Compound & Symmetry & System & Theory & Density of states within about 0.2 eV of the Fermi energy [states/eV per atom] \\
\hline
Cu2Ni3Sn2 & Cm & (010) surface, 3.9 Å film & DFT (PBEsol) & 0.888 \\
γ-BeCu & - & (110) surface, thickness t = 9.4 Å & DFT-LDA & 0.265 \\
Pt-Ag compound Pt2Ag & P21/m, #11 & (001) surface, thickness t = 8.3 Å & DFT-LDA & 1.163 \\
Ta-Pd compound TaPd3 & P63/mmc, #194 & (0001) surface, thickness t = 11.5 Å & r2SCAN+SOC & 0.491 \\
Ru-Ni-Cu-Al compound RuNi2Cu2Al5 & - & slab cut parallel to the (110) plane, ~8 Å thick, indexed on the ordered crystal's axes, outermost Al replaced by Ti & DFT (PBEsol) & 0.667 \\
Y-Sc-Ga compound YScGa & P4/nmm, #129 & (100) surface, thickness t = 8.5 Å & HSEsol & 0.788 \\
Ta3TiC4 & R-3m & - & r2SCAN+SOC & 0.289 \\
V-Ni-Ga compound V4NiGa & Cmmm, #65 & (100) surface, thickness t = 7.8 Å & HISS+SOC & 0.563 \\